Calculated properties

* a-SiO2 with an OH site density of 4.1 sites/nm², reaction O-H* + HfCp2Cl2 → O-Hf(C5H5)Cl2* + CpH (HfCp2Cl2 = dichlorobis(cyclopentadienyl)hafnium) at a full inhibitor layer of (dimethylamino)trimethylsilane (bound by SiMe3(NMe2) + H* → SiC3H9* + C2H7N; 2.8 per nm²), less one molecule per cell,, 1.45 nm² supercell, gas pressure 10 Pa: transition-state theory on optB88-vdW//r2SCAN+rVV10 (remark: not checked against measurements; one patch of a glass that a learned potential made; the slab has a lower form; with estimated vibrations) log10 of the net rate per site in s⁻¹, ignoring competing reactions (150 °C) -13.9, log10 of the net rate per site in s⁻¹, ignoring competing reactions (250 °C) -11.9, log10 of the net rate per site in s⁻¹, ignoring competing reactions (350 °C) -10.5
* gas-phase reaction CH3C(O)OH + Si(O)(OSiH3)3 → CH2C(O)OH + Si(OH)(OSiH3)3, second reactant: a molecular model of a non-bridging oxygen, which is an Si-O radical; surface modeled: silica: transition-state theory with Eckart tunneling on r2SCAN-D4//ωB97X-D3(BJ) (remark: not checked against measurements; overstated, as the saddle lies below the reactants) log10 of the rate constant in cm³ molecule⁻¹ s⁻¹ (100 °C, high-pressure limit) -12.9, log10 of the rate constant in cm³ molecule⁻¹ s⁻¹ (200 °C, high-pressure limit) -13.7, log10 of the rate constant in cm³ molecule⁻¹ s⁻¹ (300 °C, high-pressure limit) -14.2, log10 of the rate constant in cm³ molecule⁻¹ s⁻¹ (400 °C, high-pressure limit) -14.4
* polar Pca2₁ orthorhombic HfO2, stress-free, single domain, axis 1 the long one and 3 along the polarization as counted from fluorite: r2SCAN+rVV10 (remark: not checked against measurements) elastic constant C11 414 GPa, elastic constant C22 420 GPa, elastic constant C33 408 GPa, elastic constant C23 135 GPa, elastic constant C13 121 GPa, elastic constant C12 160 GPa
* the reaction MoNCl3* + H* → MoNCl2* + HCl* on Mo/N-terminated β-Mo2N(001): rev-vdW-DF2 (remark: this method missed its lab check; the program warned about an electronic state; only an estimate, as no saddle converged) activation barrier from the separately adsorbed reactants 2.25 eV
* reaction Mo((CH3)3CN)2* → Mo((CH3)3CN)* + (CH3)3CN* on Si-terminated tetragonal MoSi2(112): rev-vdW-DF2 (remark: the saddle has no imaginary mode on a rigid slab; a much lower path may exist) Mo-N distance in the transition state (breaking bond) 2.51 Å, net Bader charge on the adsorbate in the transition state -1.90 e, zero-point correction to the forward barrier -0.02 eV
* 1L-MoS2, one impact of a neutral 15 eV Ar atom, incident along the normal, aimed at a point 0.1 Å from the highest Mo atom, on a line that passes 1.77 Å from S at the top and 1.80 Å from S at the top, slab at 0 K, depths below the host's highest atom, negative above it: r2SCAN molecular dynamics (remark: one trajectory, not a mean) depth of the projectile (at 75.4 fs) -1.20 Å, depth of the projectile (at 93.7 fs) -1.86 Å, depth of the projectile (at 109.1 fs) -2.52 Å, depth of the projectile (at 123.8 fs) -3.17 Å
* CuAl (space group C2/m), randomly placed Al atoms on Cu sites, 12.0 per 100 lattice sites, or 24% of the Cu sites: LDA on PBEsol geometries density of states at the Fermi level 0.30 states/(eV atom)
* amorphous Si3N4 with 4.3 NH2 and 4.3 NH per nm², reaction [C2H3O2]* + MoCl5 → Cl* + [C2H3O2]MoCl4 at a full inhibitor layer of acetic acid (bound by AcOH + NH2* → C2H3O2* + NH3; 4.3 per nm²), 1.16 nm² cell, gas at 10 Pa: transition-state theory on r2SCAN+rVV10 (remark: not checked against measurements; an unconfirmed saddle; its edge-sharing tetrahedra may be unusually reactive; one patch of a glass that a learned potential made; the slab has a lower form; with estimated vibrations) log10 of the net rate per site in s⁻¹, ignoring competing reactions (250 °C) -14.1, log10 of the net rate per site in s⁻¹, ignoring competing reactions (400 °C) -11.4, log10 of the net rate per site in s⁻¹, ignoring competing reactions (550 °C) -9.7
* GaAs (space group F-43m), Be on Ga's site at the coherent twin boundary on (111), a rotation twin, charge -1, relative to its site in the bulk on the polar fault's lower-energy side: HSE06 on r2SCAN geometries (VASP) (remark: not checked against measurements; uncertain by about 0.005 eV from the potential step across the fault) site energy (1.2 Å from the fault's middle towards the anion face, in hexagonal stacking) 0.028 eV, site energy (2.0 Å from the fault's middle towards the cation face, in cubic stacking) 0.013 eV, site energy (4.5 Å from the fault's middle towards the anion face, in cubic stacking) -0.001 eV
* pristine Ru(0001), band of the C-C stretch of CH bonded to two C and Ru (the 2nd highest in wavenumber of 4 such; one mode per cell) at the reacting site after the step aniline → NHPh* + H* (aniline dissociates at a bond to H), 1.0 nm² supercell: rev-vdW-DF2 (remark: such values missed their lab check in r2SCAN+rVV10; the product may have lower forms) harmonic wavenumber 1335 cm-1
* tetragonal germanium dioxide, Cu(Ge), charge -1, spin 1, about D2h symmetry, nucleus: O with 3 Ge at 1.87 to 1.91 Å, 4.43 Å from the atom with the most spin, mean of 8 alike: r2SCAN on HSE06 geometries quadrupole coupling eQVzz/h of ¹⁷O 7.95 MHz, net spin on the atom (in its Voronoi cell) 0.008 electrons
* Cu (space group Fm-3m), free-standing 1.79 nm thick (100) film, 10 atomic layers, 300 K, current along [001]: RPBE on rescaled r2SCAN geometries (remark: not checked against measurements) ballistic conductance per width (Fermi level shifted by -0.2 eV) 22.6 G₀/nm, ballistic conductance per width (Fermi level shifted by -0.1 eV) 23.2 G₀/nm, ballistic conductance per width (Fermi level shifted by +0.1 eV) 24.7 G₀/nm, ballistic conductance per width (Fermi level shifted by +0.2 eV) 24.8 G₀/nm